DFT results

* La2 Pt2 Y3 (C2/m): r²SCAN shear elastic modulus 23.9 GPa, modulus of elasticity 61.7 GPa, negative ratio of transverse to axial strain 0.29, volumetric mass density 7.71 g/cc, inverse volume compressibility 48.9 GPa, elastic anisotropy index Aᵁ 0.05
* Bi3 I2 Na1 O4 (Amm2): r2SCAN shifted to the HSE06 gap + SOC long-wavelength index of refraction 2.46, ε_inf 6.07, index of refraction at 589 nm 2.71, Δn(λ → ∞) 0.187, Δn(589 nm) 0.295, energy at which direct absorption first reaches 1 per micrometre 2.27 eV
* Bi1 Ni4 O8 (R-3): r2SCAN+U average Bader volume of Bi 14.1 Å³, average Bader volume of Ni 7.7 Å³, average Bader volume of O 12.9 Å³
* Ag1 Cu1 F6 In1 (C2/c): r2SCAN+U net magnetic moment μ 0.00 Bohr magnetons per atom
* ordered Na2ZnGe0.5Si0.5 (Amm2): r²SCAN free-carrier plasma frequency 0.69 eV, rms Fermi velocity ⟨v_F²⟩^(1/2) 2.67 ×10⁵ m/s, ρ0λ product 291 ×10⁻¹⁶ Ω m², minimum plasma energy ħω_p 0.43 eV, Drude plasma energy (maximum over directions) 0.91 eV, resistivity scaling figure of merit ρλ for the best axis 179 ×10⁻¹⁶ Ω m²
* Al1 Cr1 O6 Pt1 (P42nm): r²SCAN abs(m_spin) on Pt (SOC) 0.17 μB, abs(m_spin) on Cr (SOC) 1.53 μB, net spin magnetic moment including spin–orbit interaction 1.03 μB per formula unit
* C24H24FeN6O2S2 (P-1): r2SCAN+rVV10 ΔE to next VB (same spin) 1.91 eV, splitting between the highest spin-up and highest spin-down valence states 1.39 eV
* Fe4 V3 Zn1 (R-3m): r²SCAN log-log slope of magnetic moment versus volume 1.76, inverse volume compressibility 128 GPa
* C14H8S4 (DB-TTF) (P2/c): r2SCAN+rVV10 atomic volume 12.0 Å^3/atom
* Fe1 Rh2 W1 (I4/mmm): r²SCAN colour parameter L* 82, a* value 0.00, colour coordinate b* 1, C* 1
* TlAgCd2F8 (Pmmm): HSE06 calculated minimum direct band gap 0.88 eV, calculated electronic band gap Eg with SOC included 0.83 eV, calculated SOC-corrected minimum direct gap 0.83 eV
* Ca4 Sn1 Zn3 (R-3m): r²SCAN closest Ca–Zn contact distance 3.09 Å, closest Ca–Sn contact distance 3.22 Å
* Bi5 In5 Mg2 (C2/m): r2SCAN+rVV10 atomic volume 29.7 Å^3/atom
* SrPbF4 (P4/mmm): r2SCAN + SOC valence-band spin splitting 0.00 meV, spin-splitting parameter α of the valence band 0.00 eV Å, SOC-induced conduction-band spin splitting 0.00 meV, conduction-band spin-splitting coefficient α 0.00 eV Å
* HfTi4Se10 (P-3m1): r2SCAN+rVV10 optical dielectric constant (real part, 633 nm) 1.6, Im(ε) at 633 nm 15
* In1 Pd5 Pt6 (Immm): r²SCAN interband ε2 at 0.5 eV 128, interband ε2 at 0.75 eV 73, interband ε2 at 1 eV 52, interband ε2 at 1.25 eV 39, interband ε2 at 1.5 eV 30, interband ε2 at 2 eV 19